According to r2SCAN+rVV10, P21/c MoO2(10-1) on I4/mcm Mo5Si3(101) has an ideal work of separation (W_sep) of 2.85 J m⁻², a shortest nearest-neighbour distance across the interface of 1.78 Å and a contact potential difference Φ(MoO2) − Φ(Mo5Si3) of 1.94 eV. At the r2SCAN+rVV10 level, CuSe2(101) [Pnnm] deposited on TaN(100) [Fm-3m] shows an ideal work of separation (W_sep) of 1.83 J m⁻², a shortest nearest-neighbour distance across the interface of 2.63 Å and a contact potential difference Φ(CuSe2) − Φ(TaN) of 2.16 eV.